Computed values

Compound, Functional, Magnetic moment [μB/atom]
cubic cesium tin tribromide, DFT (PBE), 0.00